First-principles data

crystal, symmetry, system, method, remark, cell spin magnetic moment [μ_B], maximum atom-resolved spin moment [μ_B]
ordered Mg0.5Zn0.5O, "P3m1, No. 156", "point defect N_O (next to 1 Mg and 3 Zn), 16.7% N doping, +2.4% biaxial strain in the (0001) plane", WC, -, 1, 0.623
O2SbTl, "P4mm, No. 99", "point defect Zn_Tl, with 12.5% zinc and -2.25% equibiaxial strain parallel to (001) in the ordered crystal's frame", LDA, -, 1, 0.059
yttrium scandium nitride YSc4N5, "C2/m, No. 12", "neutral point defect V_Sc (site 1 of 2), simulation box of 30 atoms", PBEsol, "doubtful: the moment doesn't fit the electron count, so bands are partly filled on this k-mesh", 1.43, 0.172
GaAlN2, Pmc21, "Mg substituting for Al, 1 in 8", PBE+D3, "doubtful: the moment doesn't fit the electron count, so bands are partly filled on this k-mesh", 0.595, 0.063
gallium aluminum nitride GaAl2N3, "P3m1, No. 156", "neutral point defect V_N (site 4 of 6), simulation box of 48 atoms", PBEsol+D3, doubtful, 0.241, 0.043
tantalum vanadium oxide TaVO5, "P21/m, No. 11", "point defect N_O (site 2 of 5), 5% N doping", PBEsol, "doubtful: the moment doesn't fit the electron count, so bands are partly filled on this k-mesh", 0.875, 0.372
beta-gallium(II) selenide, -, "point defect Cl_Se, +2.4% biaxial strain in the (0001) plane, 1/16 doping", r2SCAN+D3(BJ), "doubtful: the moment doesn't fit the electron count, so bands are partly filled on this k-mesh", 0.555, 0.037
wurtzite cadmium(II) telluride, -, "neutral point defect V_Cd, simulation box of 36 atoms", revPBE+D3(BJ), -, 0.000, 0.000